Ru(tmm) adsorbed on Ru(10-15) (tmm: trimethylenemethane) was studied in rev-vdW-DF2, where its shortest bond from adsorbate Ru to surface Ru equals 2.45 Å, its shortest bond from adsorbate C to surface Ru equals 2.19 Å, its longest C-C bond length within the adsorbate equals 1.48 Å and its Ru-C bond length within the adsorbate equals 2.11 Å.